compound & symmetry & system & theory & remark & principal value of A(⁶⁹Ga) closest to zero [MHz] & intermediate-magnitude principal value of the ⁶⁹Ga hyperfine tensor [MHz] & gallium-69 hyperfine parameter along the principal axis of strongest coupling [MHz] \\
\hline
monoclinic gallium oxide & - & O-site C, charge -1, spin 1/2, on the O site with 3 Ga at a mean 1.87 Å, about Cs symmetry, nucleus: Ga with 6 O at 1.94 to 2.12 Å, 3.43 Å from the atom with the most spin & DFT-HSE06 & the isotropic part lacks core polarization & -6.50 & -7.51 & -7.53 \\
wurtzite gallium nitride & P6$_{3}$mc & Ga-site Al adjacent to Ga-site Ca, charge 0, spin 1/2, about C1 symmetry, nucleus: Ga with 4 N at 1.93 to 1.95 Å, 3.38 Å from the atom with the most spin & DFT-HSE06 & the isotropic part lacks core polarization & -10.3 & -11.7 & -12.1 \\